First-principles data

r2SCAN run on CaZr₃O (space group Cmcm) finished: shear modulus = 38 GPa, Young's modulus = 96 GPa
r2SCAN run on CsLuMgTe₃ (space group Cmcm) finished: shear modulus = 13 GPa, Young's modulus = 33 GPa
r2SCAN run on K₂Pd₃Se₄ (space group Fddd) finished: shear modulus = 9 GPa, Young's modulus = 24 GPa
r2SCAN run on Ta₅C₄ (space group C2/m) finished: shear modulus = 176 GPa, Young's modulus = 439 GPa